## Sr4Pt3AuAs4 [P63/mmc]
GGA-PBE results
density: 8.072 g/cm³
mean distance to the nearest neighbour: 2.780 Å
lattice constant a: 8.682 Å
lattice constant c: 9.028 Å
mean distance from Pt to its 3 nearest neighbours: 2.482 Å
mean distance from Au to its 3 nearest neighbours: 2.582 Å

## HfZrTi2Ge4Si4 [C222, No. 21]
r²SCAN results
density: 6.628 g/cm³
mean distance to the nearest neighbour: 2.628 Å
lattice constant a: 8.647 Å
lattice constant b: 8.848 Å
lattice constant c: 5.032 Å
mean distance from Zr to its 10 nearest neighbours: 2.810 Å

## Zn4SeO3 [P-43m, No. 215]
GGA-PBEsol results
density: 5.748 g/cm³
mean distance to the nearest neighbour: 2.060 Å
lattice constant a: 4.823 Å
mean distance from Se to its 4 nearest neighbours: 2.323 Å
mean distance from O to its 4 nearest neighbours: 2.023 Å

## TaZrN [P31m]
r²SCAN results
density: 10.92 g/cm³
mean distance to the nearest neighbour: 2.200 Å
lattice constant a: 5.457 Å
lattice constant c: 5.065 Å
mean distance from Zr to its 3 nearest neighbours: 2.267 Å

## Mg5CdS6 [P31m]
GGA-PBEsol results
density: 2.579 g/cm³
mean distance to the nearest neighbour: 2.450 Å
lattice constant a: 6.992 Å
lattice constant c: 6.484 Å
mean distance from Cd to its 4 nearest neighbours: 2.527 Å
mean distance from Mg to its 4 nearest neighbours: 2.446 Å

## Zr2Si3Ge5 [I-4m2, No. 119]
GGA-PBEsol results
density: 4.379 g/cm³
mean distance to the nearest neighbour: 2.451 Å
lattice constant a: 3.938 Å
lattice constant c: 30.81 Å
mean distance from Zr to its 4 nearest neighbours: 2.652 Å

## Ba2SrCaTi4O12 [I4/mmm, No. 139]
GGA-PBEsol results
density: 5.379 g/cm³
mean distance to the nearest neighbour: 2.122 Å
lattice constant a: 7.868 Å
lattice constant c: 7.837 Å
mean distance from Sr to its 12 nearest neighbours: 2.764 Å
mean distance from Ca to its 12 nearest neighbours: 2.753 Å

## W2Ta2S3TeSe4 [P3m1, No. 156]
rVV10 results
density: 8.114 g/cm³
mean distance to the nearest neighbour: 2.566 Å
lattice constant a: 3.396 Å
lattice constant c: 26.01 Å
mean distance from Se to its 3 nearest neighbours: 2.597 Å
mean distance from Te to its 3 nearest neighbours: 2.820 Å